At the ωB97M-V//PBE0-D3(BJ) level, the gas-phase reaction Ta(iPr)F4 → TaHF4 + propene (remark: not checked against measurements) shows a reaction enthalpy at 298 K of 125.5 kJ/mol, a Gibbs energy of reaction at 298 K and 1 bar of 79 kJ/mol, a Gibbs energy of reaction at 500 K and 1 bar of 46 kJ/mol and a Gibbs energy of reaction at 700 K and 1 bar of 13 kJ/mol.

At the ωB97M-V//PBE0-D3(BJ) level, the gas-phase reaction GaCl2(NMe2) → GaHCl2 + MeN=CH2 (remark: not checked against measurements) shows a reaction enthalpy at 298 K of 128.2 kJ/mol, a Gibbs energy of reaction at 298 K and 1 bar of 78 kJ/mol, a Gibbs energy of reaction at 500 K and 1 bar of 43 kJ/mol and a Gibbs energy of reaction at 700 K and 1 bar of 7 kJ/mol.

At the rev-vdW-DF2//PBE0-D3(BJ) level, the gas-phase reaction ZrF4 → ZrF3 + F (remark: not checked against measurements) shows a reaction enthalpy at 298 K of 672.6 kJ/mol.

At the ωB97M-V//PBE0-D3(BJ) level, the gas-phase reaction cyclo[C(CH3)(SiH3)CHCHCHCH] → cyclo[CH(CH3)CHCHCHCH] + SiH2 (remark: not checked against measurements) shows a reaction enthalpy at 298 K of 238.4 kJ/mol.

At the ωB97M(2)//PBE0-D3(BJ) level, the gas-phase reaction Ta((CH3)3CN)(N(CH3)2)3 → TaH((CH3)3CN)(N(CH3)2)2 + CH3NCH2 (remark: not checked against measurements) shows a reaction enthalpy at 298 K of 186.3 kJ/mol.

At the r²SCAN+rVV10//PBE0-D3(BJ) level, the gas-phase reaction BH2N(C(CH3)(NCH(CH3)2))(CH(CH3)2) → BH2N(C(CH3)(NCH(CH3)2))(CHCH3) + CH3 (remark: not checked against measurements) shows a reaction enthalpy at 298 K of 283.5 kJ/mol.

According to PBE0-D3(BJ), the gas-phase reaction Zr(CH3O)(MeCp)2(CH3) → Zr(HCHO)(MeCp)2 + CH4 (remark: not checked against measurements) has a reaction enthalpy at 298 K of 81.4 kJ/mol and a reaction entropy at 298 K and 1 bar of 114 J/(mol K).

According to PW6B95-D3(BJ)//ωB97X-D3(BJ), the gas-phase protolysis Zn(C2H5)2 + HCl → Zn(C2H5)Cl + C2H6 has a reaction enthalpy at 298 K of -175.9 kJ/mol.

At the r²SCAN-D4//ωB97X-D3(BJ) level, the O-atom transfer RhCl₃(g) + N₂O(g) → RhOCl₃(g) + N₂(g) (remark: the same calculation in ωB97M-V missed its lab check on transition metals' reaction enthalpies; a ground state's spin is unsure) shows a reaction enthalpy at 298 K of -135.7 kJ/mol.

According to ωB97M(2)//PBE0-D3(BJ), the gas-phase reaction AlH2(acac) → AlH(acac) + H (acac: acetylacetonate) (remark: not checked against measurements) has a reaction enthalpy at 298 K of 348.0 kJ/mol.

According to PW6B95-D3(BJ)//ωB97X-D3(BJ), the ligand redistribution SiH(CH₃)₃(g) + AlH₃(g) → SiH₂(CH₃)₂(g) + AlH₂(CH₃)(g) (remark: not checked against measurements) has a reaction enthalpy at 298 K of -1.0 kJ/mol.

At the PW6B95-D3(BJ)//ωB97X-D3(BJ) level, the homogeneous gas reaction SiH₄ + Br → SiH₃ + HBr (abstraction by Br) shows a reaction enthalpy at 298 K of 19.2 kJ/mol.